r2SCAN predicts that Sn on C's site in B4C in Cm (on the 2a site with 6 B neighbours at a mean 1.74 Å) (remark: this charge state isn't settled) has a Bader charge of the Sn atom in charge state +1 of 0.82 e.
r2SCAN+rVV10 gives a top Sn atom (originally bonded to 5 O and 1 F) carrying 2 hfac (the surface has 2 F fewer) on rutile SnO₂(110) fluorinated to a coverage of 9.3 F atoms/nm² (1.29 nm² slab cell) (remark: a state may be metastable; crowded by its periodic images; sensitive to the slab's thickness) a QTAIM charge of the Sn atom of 2.67 e, a Σq_Bader over the ligands of -1.19 e, a Sn atom outward displacement of 2.99 Å, a shortest surface bond of the Sn atom of 2.02 Å and a no. of Sn-surface bonds left of 2.
r2SCAN+rVV10 gives Sn on As's site in monoclinic As2Se3 in P21/c (on the 4e site with 3 Se neighbours at a mean 2.42 Å) a Bader charge of the Sn atom in charge state +1 of 1.21 e, a Bader charge of the Sn atom in charge state 0 of 1.02 e and a Bader charge of the Sn atom in charge state -1 of 0.88 e.